DFT results

Compound, Symmetry, System, Method, Remark, Result
AgCl6Tl2V, -, "(10-10) slab, about 12 Å thick, orientation given in the ordered crystal's axes, with bromine in place of the outermost chlorine", GGA-PBEsol, -, mean density of states in a window of roughly ±0.2 eV centred on EF 0.712 states/eV per atom; spin polarisation near the Fermi level 100 %; largest local spin magnetic moment μ_spin 1.791 μ_B
tetragonal Hf2ScSi2(1 0 0), P4/mbm, d_slab = 7.0 Å, HSE06, -, mean density of states in a window of roughly ±0.2 eV centred on EF 0.624 states/eV per atom
MgScCu2, P63/mmc, "(10-10) surface, 7.6 Å film", HSE06, -, mean density of states in a window of roughly ±0.2 eV centred on EF 0.510 states/eV per atom
monoclinic CGa2La2Ru2(0 1 0), C2/m, d_slab = 10.6 Å, r2SCAN+SOC, -, mean density of states in a window of roughly ±0.2 eV centred on EF 0.639 states/eV per atom
LaRu2Sb2, I4/mmm, "(101) surface, 8.2 Å film", r²SCAN, -, mean density of states in a window of roughly ±0.2 eV centred on EF 0.858 states/eV per atom
tetragonal IrRh3(1 0 0), I4/mmm, d_slab = 7.6 Å, HSE06, -, mean density of states in a window of roughly ±0.2 eV centred on EF 1.351 states/eV per atom
orthorhombic Al2LuNi(0 0 1), Cmcm, d_slab = 16.9 Å, HSE06, -, mean density of states in a window of roughly ±0.2 eV centred on EF 0.390 states/eV per atom
cubic AgCd2Ce, Fm-3m, -, GGA-PBEsol, -, mean density of states in a window of roughly ±0.2 eV centred on EF 2.271 states/eV per atom; mean carrier speed at the Fermi energy 1.145 10⁵ m/s; spin polarisation near the Fermi level 76.84 %; largest local spin magnetic moment μ_spin 0.675 μ_B
orthorhombic As4B2In3P(1 0 0), Imm2, d_slab = 5.7 Å, HSE06, -, mean density of states in a window of roughly ±0.2 eV centred on EF 0.096 states/eV per atom
tetragonal NbNi(1 0 1), P4/mmm, d_slab = 13.2 Å, HSE12s, -, mean density of states in a window of roughly ±0.2 eV centred on EF 0.843 states/eV per atom
CaPd2Sn, -, "(100) slab, about 8 Å thick, orientation given in the ordered crystal's axes, with aluminum in place of the outermost tin", HISS, -, mean density of states in a window of roughly ±0.2 eV centred on EF 0.370 states/eV per atom
hexagonal MgRh2(10-10), P63/mmc, d_slab = 13.2 Å, rev-vdW-DF2, -, mean density of states in a window of roughly ±0.2 eV centred on EF 0.883 states/eV per atom
tetragonal AuInNi2(1 0 0), I-4m2, d_slab = 7.6 Å, GGA-PBEsol, -, mean density of states in a window of roughly ±0.2 eV centred on EF 0.853 states/eV per atom
orthorhombic CoPt3(1 1 0), Pmmm, d_slab = 8.8 Å, GGA-PBEsol, -, mean density of states in a window of roughly ±0.2 eV centred on EF 1.253 states/eV per atom; spin polarisation near the Fermi level -27.12 %; largest local spin magnetic moment μ_spin 2.063 μ_B
orthorhombic PdPtSi2(0 1 0), Pmc21, d_slab = 18.0 Å, r²SCAN, -, mean density of states in a window of roughly ±0.2 eV centred on EF 0.404 states/eV per atom
rhombohedral FeNi6, R-3, -, LDA, -, mean density of states in a window of roughly ±0.2 eV centred on EF 1.194 states/eV per atom; spin polarisation near the Fermi level -72.80 %; largest local spin magnetic moment μ_spin 2.917 μ_B
monoclinic CCrMoSi2Y2(0 1 0), Cm, d_slab = 7.4 Å, HSE06, -, mean density of states in a window of roughly ±0.2 eV centred on EF 0.217 states/eV per atom
Ir2MgZn6, -, "(11-20) slab, ~7 Å slab cut parallel to {10-10} of the hexagonal parent structure, with In occupying the outermost Zn sites", LDA, -, mean density of states in a window of roughly ±0.2 eV centred on EF 0.415 states/eV per atom
cubic AlCuHfIr(1 1 0), F-43m, d_slab = 4.4 Å, GGA-PBEsol, -, mean density of states in a window of roughly ±0.2 eV centred on EF 1.003 states/eV per atom
tetragonal Al4HfIr5(1 1 0), P4/mmm, d_slab = 8.4 Å, HSE06, -, mean density of states in a window of roughly ±0.2 eV centred on EF 0.438 states/eV per atom
tetragonal Au5Ba2Ga(1 0 0), I4mm, d_slab = 9.8 Å, optB88-vdW, -, mean density of states in a window of roughly ±0.2 eV centred on EF 0.422 states/eV per atom
tetragonal AuCu4(1 1 0), I4/m, d_slab = 16.5 Å, GGA-PBEsol, -, mean density of states in a window of roughly ±0.2 eV centred on EF 0.305 states/eV per atom
CrIr5, -, "(10-10) slab, ~12 Å slab cut parallel to {11-20} of the hexagonal parent structure, with Rh occupying the outermost Ir sites", GGA-PBEsol, -, mean density of states in a window of roughly ±0.2 eV centred on EF 1.191 states/eV per atom
monoclinic HfScTe4, P2/m, "two-dimensional structure, 1-layer", HSE06+D3(BJ), -, mean density of states in a window of roughly ±0.2 eV centred on EF 0.241 states/eV per atom
RuPtNi2, P4/mmm, "(110) surface, 5.6 Å film", WC, doubtful, mean density of states in a window of roughly ±0.2 eV centred on EF 1.510 states/eV per atom
orthorhombic Ge2LaPd(0 0 1), Cmcm, d_slab = 4.4 Å, GGA-PBEsol, -, mean density of states in a window of roughly ±0.2 eV centred on EF 0.896 states/eV per atom
tetragonal AuIn2Ni2(1 0 0), P4/mbm, d_slab = 13.7 Å, BEEF-vdW, -, mean density of states in a window of roughly ±0.2 eV centred on EF 0.548 states/eV per atom
CaPd5Sc4, -, "(110) slab, around 9 Å in thickness, indices relative to the ordered structure's axes", HSE06, -, mean density of states in a window of roughly ±0.2 eV centred on EF 0.481 states/eV per atom
cubic Al5S8(0 0 1), F-43m, d_slab = 14.7 Å, optB88-vdW, -, mean density of states in a window of roughly ±0.2 eV centred on EF 0.373 states/eV per atom
tetragonal CaNRhSi(1 0 0), P4/nmm, d_slab = 3.9 Å, rVV10, doubtful, mean density of states in a window of roughly ±0.2 eV centred on EF 0.222 states/eV per atom
hexagonal AsLaNZn(11-20), P63mc, d_slab = 6.0 Å, LDA, -, mean density of states in a window of roughly ±0.2 eV centred on EF 0.935 states/eV per atom
tetragonal AgCuGa4(1 0 1), P4/mmm, d_slab = 3.4 Å, r²SCAN, doubtful, mean density of states in a window of roughly ±0.2 eV centred on EF 0.430 states/eV per atom